Computed values

* gaseous Mo(SiMe3)F5, name: pentafluoro(trimethylsilyl)molybdenum: ωB97M-V//ωB97X-D3(BJ) (remark: spin-contaminated; lacks the spin-orbit correction; the neutral has a lower form) change in the anion's energy on relaxing from the neutral's geometry (the anion is in loosely held pieces) -1.38 eV
* gaseous TiCpF, name: (cyclopentadienyl)fluorotitanium: ωB97M-V//ωB97X-D3(BJ) (remark: a ground state's spin is unsure) change in the anion's energy on relaxing from the neutral's geometry -0.02 eV
* gaseous Re(OH)4, name: tetrahydroxorhenium: ωB97M-V//ωB97X-D3(BJ) (remark: a ground state's spin is unsure) change in the anion's energy on relaxing from the neutral's geometry -0.47 eV
* gaseous HfCl4(C2H4), name: tetrachloro(ethylene)hafnium: ωB97M-V//ωB97X-D3(BJ) change in the anion's energy on relaxing from the neutral's geometry -1.19 eV
* gaseous Fe(PF3)3, name: tris(trifluorophosphine)iron: ωB97M-V//ωB97X-D3(BJ) (remark: a ground state's spin is unsure) change in the anion's energy on relaxing from the neutral's geometry -0.26 eV
* gaseous FeI2(CO)3, name: tricarbonyldiiodoiron: ωB97M-V//ωB97X-D3(BJ) (remark: a ground state's spin is unsure) change in the anion's energy on relaxing from the neutral's geometry -0.55 eV
* gaseous RuH(CO), name: carbonylhydridoruthenium: ωB97M-V//ωB97X-D3(BJ) (remark: a ground state's spin is unsure; spin-contaminated) change in the anion's energy on relaxing from the neutral's geometry -0.31 eV
* gaseous CoCl2(PMe3), name: dichloro(trimethylphosphine)cobalt: ωB97M-V//ωB97X-D3(BJ) change in the anion's energy on relaxing from the neutral's geometry -0.23 eV
* gaseous RuCl(NH2), name: amidochlororuthenium: ωB97M-V//ωB97X-D3(BJ) change in the anion's energy on relaxing from the neutral's geometry -0.07 eV
* gaseous W(N2), name: (dinitrogen)tungsten: ωB97M-V//ωB97X-D3(BJ) (remark: a ground state's spin is unsure; spin-contaminated) change in the anion's energy on relaxing from the neutral's geometry -0.09 eV
* gaseous TiMe3, name: trimethyltitanium: ωB97M-V//ωB97X-D3(BJ) (remark: a ground state's spin is unsure) change in the anion's energy on relaxing from the neutral's geometry -0.27 eV
* gaseous La(OH), name: hydroxolanthanum: ωB97M-V//ωB97X-D3(BJ) change in the anion's energy on relaxing from the neutral's geometry 0.00 eV